Computed values

Task: estimate the optB88-vdW//rev-vdW-DF2 result for CHCHC(ads) → CCHC(ads) + H(ads) on Rh(111) at a CH<sub>3</sub>C precoverage of 4.0 nm⁻² (lateral cell area: 1.01 nm²) (remark: the same calculation in rev-vdW-DF2 missed its lab check on clean surfaces' barriers).
Answer: activation barrier from the adsorbed reactant 0.76 eV, reverse activation barrier from the separately adsorbed products 0.61 eV and energy of the transition state less that on the clean surface, both relative to the gas 0.12 eV

Task: estimate the r2SCAN+rVV10//rev-vdW-DF2 result for the surface reaction BF<sub>2</sub>_ads → BF_ads + F_ads on single-crystal Mo(111) (remark: the same calculation in rev-vdW-DF2 missed its lab check).
Answer: activation barrier from the adsorbed reactant 0.46 eV

Q: What does r2SCAN+rVV10//rev-vdW-DF2 give for the surface reaction cyclo[SiSiSi](ads) → SiSiSi(ads) on Ru(0001) (remark: the same calculation in rev-vdW-DF2 missed its lab check; an adsorbate's atoms are at most weakly bonded to each other)?
A: The activation barrier from the adsorbed reactant is 0.47 eV.

Task: estimate the RPBE//rev-vdW-DF2 result for NH<sub>2</sub>_ad → NH_ad + H_ad on TiSi<sub>2</sub>(021) (C49 phase, Si termination, axes b > c > a).
Answer: activation barrier from the adsorbed reactant 1.29 eV

Task: estimate the optB88-vdW//rev-vdW-DF2 result for the reaction Cu(acac)2* → Cu(CH3C(O)CHC(CH2)O)(acac)* + H* on Al-terminated θ-CuAl2(001) precovered with 2.7 C2H5 per nm² (1.83 nm² cell, acac: acetylacetonate) (remark: the same calculation in rev-vdW-DF2 missed its lab check on clean surfaces' barriers; the surface itself rearranges; a bond is so stretched that an adsorbate may be little more than its pieces; it may split as it lands).
Answer: activation barrier from the adsorbed reactant 0.84 eV

Task: estimate the RPBE//rev-vdW-DF2 result for the surface reaction CH<sub>2</sub>CO_ads → CHCO_ads + H_ads on single-crystal Ni(111).
Answer: activation barrier from the adsorbed reactant 0.49 eV and energy of the transition state relative to the gas-phase reactant 0.09 eV

Q: What does rev-vdW-DF2 give for cyclo[CH(SiI)CHCHCHCH]* → cyclo[CH(Si)CHCHCHCH]* + I* on Si-terminated IrSi(011) (b < a < c) (remark: this method missed its lab check)?
A: The activation barrier from the adsorbed reactant is 0.61 eV.

Task: estimate the RPBE//rev-vdW-DF2 result for CHC* → C2* + H* on Co/Si-terminated CoSi(100).
Answer: activation barrier from the adsorbed reactant 1.08 eV

Q: What does RPBE//rev-vdW-DF2 give for the reaction CHCHCCC* → CHCHC* + C2* on Ni/Si-terminated NiSi(111) (remark: the surface itself rearranges)?
A: The activation barrier from the adsorbed reactant is 1.75 eV.

Task: estimate the rev-vdW-DF2 result for the reaction Zn(C2H5)(hfac)* → Zn(hfac)* + C2H5* on Cu(111) (hfac: hexafluoroacetylacetonate) (remark: this method missed its lab check).
Answer: activation barrier from the adsorbed reactant 0.22 eV and energy of the transition state relative to the gas-phase reactant -0.91 eV

Q: What does optB88-vdW//rev-vdW-DF2 give for Ni–ligand bond breaking in Ni(CH<sub>3</sub>N(CH<sub>2</sub>)CH<sub>2</sub>CH<sub>2</sub>N(CH<sub>3</sub>)CH<sub>3</sub>)Cl<sub>2</sub>* to produce NiCl<sub>2</sub>* + CH<sub>3</sub>N(CH<sub>2</sub>)CH<sub>2</sub>CH<sub>2</sub>N(CH<sub>3</sub>)CH<sub>3</sub>* on the Al/Ni-terminated NiAl(110) slab (remark: the same calculation in rev-vdW-DF2 missed its lab check; the barrier may be far too high, as the path may not begin at the reactant's lowest pose)?
A: The activation barrier from the adsorbed reactant is 0.65 eV.

Task: estimate the rev-vdW-DF2 result for the reaction HF* → F* + H* on Al-terminated Al3Ta(110) (remark: this method missed its lab check).
Answer: activation barrier from the adsorbed reactant 0.11 eV and energy of the transition state relative to the gas-phase reactant -0.19 eV

Q: What does RPBE//rev-vdW-DF2 give for the decomposition CH<sub>3</sub>CHCH<sub>2</sub>* → CH<sub>3</sub>CHCH* + H* over Ni-terminated δ-Ni<sub>2</sub>Si(100), indexed with b < a < c?
A: The activation barrier from the adsorbed reactant is 1.06 eV and the energy of the transition state relative to the gas-phase reactant is 0.44 eV.

Task: estimate the optB88-vdW//rev-vdW-DF2 result for the reaction (Cp)* → CHCHCHCHCH* on Si-terminated hexagonal MoSi2(10-11) (remark: the same calculation in rev-vdW-DF2 missed its lab check).
Answer: activation barrier from the adsorbed reactant 1.05 eV

Q: What does RPBE//rev-vdW-DF2 give for the reaction cyclo[C(CH3)CH2CH2CH2CH2]* → cyclo[C(CH3)CH2CH2CH2CH]* + H* on Pt(111)?
A: The activation barrier from the adsorbed reactant is 0.62 eV.

Task: estimate the r2SCAN+rVV10//rev-vdW-DF2 result for splitting of chemisorbed CH<sub>3</sub>C(CH<sub>2</sub>)OH into adsorbed CH<sub>3</sub>C(CH)OH and a hydrogen adatom on Si-terminated CoSi<sub>2</sub>(111) (remark: the same calculation in rev-vdW-DF2 missed its lab check).
Answer: activation barrier from the adsorbed reactant 0.40 eV and energy of the transition state relative to the gas-phase reactant -0.58 eV

Task: estimate the r2SCAN+rVV10//rev-vdW-DF2 result for the reaction H2* → 2 H* on Ir(211) (remark: the same calculation in rev-vdW-DF2 missed its lab check; it probably has a faster way to split; the saddle is mainly another motion than the bond's breaking).
Answer: activation barrier from the adsorbed reactant 0.04 eV and energy of the transition state relative to the gas-phase reactant -0.03 eV

Task: estimate the optB88-vdW//rev-vdW-DF2 result for the reaction Al(CH3CH(CH2)CH3)(CH3CH(CH3)O)* → Al(CH3CH(CH3)O)* + CH3CH(CH2)CH3* on Al-terminated Al3Ti(110) (remark: the same calculation in rev-vdW-DF2 missed its lab check).
Answer: activation barrier from the adsorbed reactant 1.03 eV

Q: What does RPBE//rev-vdW-DF2 give for the transfer of one N(CH<sub>3</sub>)<sub>2</sub> ligand from adsorbed Al(N(CH<sub>3</sub>)<sub>2</sub>)2I to the Al/Sc-terminated Al<sub>3</sub>Sc(111) surface to leave adsorbed Al(N(CH<sub>3</sub>)<sub>2</sub>)I?
A: The activation barrier from the adsorbed reactant is 0.72 eV and the energy of the transition state relative to the gas-phase reactant is 0.14 eV.

Q: What does r2SCAN+rVV10//rev-vdW-DF2 give for the reaction Mo(HCl)(NH2)Cl2* → Mo(NH2)Cl2* + HCl* on Mo/N-terminated β-Mo2N(001) (remark: the same calculation in rev-vdW-DF2 missed its lab check; the barrier may be far too high, as the path may not begin at the reactant's lowest pose; further bonds break past the saddle)?
A: The activation barrier from the adsorbed reactant is 0.69 eV.

Q: What does optB88-vdW//rev-vdW-DF2 give for dissociation of adsorbed CH<sub>3</sub>CH<sub>2</sub>CHC into adsorbed CH<sub>3</sub>CHCHC and an adsorbed H atom on Al-terminated γ-TiAl(110) (remark: the same calculation in rev-vdW-DF2 missed its lab check)?
A: The activation barrier from the adsorbed reactant is 1.04 eV.

Q: What does rev-vdW-DF2 give for the reaction CH3N(CH)CHCN(CH3)CH3* → CH3N(CH)CHCN(CH2)CH3* + H* on Co(0001) (remark: this method missed its lab check)?
A: The activation barrier from the adsorbed reactant is 0.80 eV.

Q: What does r2SCAN+rVV10//rev-vdW-DF2 give for the elementary step Ta(CH<sub>2</sub>)(CH<sub>3</sub>)<sub>2</sub>Cl<sub>2</sub>* + * → Ta(CH<sub>3</sub>)<sub>2</sub>Cl<sub>2</sub>* + CH<sub>2</sub>* on Si-terminated TaSi<sub>2</sub>(10-12) (remark: the same calculation in rev-vdW-DF2 missed its lab check; the barrier may be far too high, as the path may not begin at the reactant's lowest pose)?
A: The activation barrier from the adsorbed reactant is 1.13 eV.

Q: What does optB88-vdW//rev-vdW-DF2 give for CH<sub>3</sub>CH(CH<sub>3</sub>)CH<sub>3</sub>_ads → CH<sub>3</sub>C(CH<sub>3</sub>)CH<sub>3</sub>_ads + H_ads on silicon-terminated tetragonal WSi<sub>2</sub>(112) (remark: the same calculation in rev-vdW-DF2 missed its lab check)?
A: The activation barrier from the adsorbed reactant is 1.46 eV and the energy of the transition state relative to the gas-phase reactant is 0.96 eV.

Task: estimate the rev-vdW-DF2 result for cyclo[CH(SiCl<sub>2</sub>)CHCHCHCH]_ads → Cp_ads + SiCl<sub>2</sub>_ads on PtSi(011) (Si termination, b < a < c) (remark: this method missed its lab check).
Answer: activation barrier from the adsorbed reactant 1.42 eV

Task: estimate the rev-vdW-DF2 result for the fragmentation Ta(HCl)(NH<sub>2</sub>)(a) → Ta(NH<sub>2</sub>)(a) + HCl(a) on (10-11)-oriented ε-TaN with nitrogen termination (remark: this method missed its lab check; freeing the products takes more than this barrier; the barrier may be far too high, as the path may not begin at the reactant's lowest pose; a reactant or product has no intact minimum; further bonds break past the saddle).
Answer: activation barrier from the adsorbed reactant 0.33 eV

Task: estimate the r2SCAN+rVV10//rev-vdW-DF2 result for splitting of chemisorbed CHOH into adsorbed HCO and a hydrogen adatom on Si-terminated NbSi<sub>2</sub>(10-12) (remark: the same calculation in rev-vdW-DF2 missed its lab check; the surface itself rearranges).
Answer: activation barrier from the adsorbed reactant 0.56 eV